Calculated properties

Crystal	Symmetry	System	Theory	Remark	Result
BaSrZnLaTe4	P2/m	-	r2SCAN	-	average DOS within approximately ±0.2 eV of the Fermi level 0.546 states/eV per atom; isotropic shear modulus μ (Hill approximation) 15.80 GPa; aggregate Young's modulus Y (VRH) 40.71 GPa; Poisson's ratio (Hill) 0.288; longitudinal wave velocity of the polycrystalline aggregate 3.115 km/s; transverse acoustic velocity v<sub>T</sub> in polycrystalline form 1.699 km/s
MnCo7	Fm-3m	+2% biaxial strain in the (001) plane	LDA	-	average DOS within approximately ±0.2 eV of the Fermi level 1.838 states/eV per atom; spin polarisation near the Fermi level 15.11 %; largest atomic spin magnetic moment 1.393 μ_B
Ga<sub>2</sub>Hf<sub>2</sub>C	#166	-	HSE06	-	average DOS within approximately ±0.2 eV of the Fermi level 0.321 states/eV per atom
Cu<sub>4</sub>AuU	#216	under uniaxial strain of +2.4% in the [001] direction, other dimensions fixed	PBEsol	not the ground state	average DOS within approximately ±0.2 eV of the Fermi level 1.841 states/eV per atom; spin polarisation near the Fermi level 78.49 %; energy relative to the unstrained structure 4.274 meV/atom; stress along the uniaxial loading direction (positive for tension) 4.331 GPa